First-principles data

## In2Al2AsSb3 (space group P-4m2, #115)
DFT-PBEsol results
bulk modulus: 51 GPa

## Rh4SiP (space group R-3m, #166)
DFT-PBEsol results
bulk modulus: 241 GPa

## Rb2CuF5 (rubidium copper fluoride) (space group P4/mmm, #123)
DFT-PBEsol results
remark: not the ground state; doubtful
bulk modulus: 25 GPa

## CaRhGa (space group P4/nmm)
DFT-HSE06 results
bulk modulus: 56 GPa

## intermetallic WGa3 (space group Pmm2, #25)
DFT-PBEsol results
bulk modulus: 146 GPa

## KLi2Sb (potassium lithium antimonide) (space group R3m, #160)
DFT-PBEsol results
bulk modulus: 18 GPa

## TaZnGaGe (space group I-4m2)
DFT-PBEsol results
bulk modulus: 142 GPa

## ZrPb2S5Se (space group P3m1, #156)
rVV10 results
bulk modulus: 35 GPa